Calculations on wurtzite mercury sulfide (initial structure: wurtzite) with DFT-r2SCAN yield a bulk modulus of 58 GPa. In experiments on HgS (phase not stated), the bulk modulus is 68.6 GPa. With LDA+SOC, we obtain for an isolated sheet of arsenic telluride (As₂Te₃) (both in-plane lattice constants changed by +0.8%) an electron affinity of 4.54 eV. With rev-vdW-DF2, we obtain for TiSnTe4 (P2/m) a density of states within about 0.2 eV of the Fermi level of 0.559 states/eV per atom. With DFT-PBE, we obtain for trigonal Cu₂InGaO₄ (P3̄m1) a calculated band gap of 0.49 eV.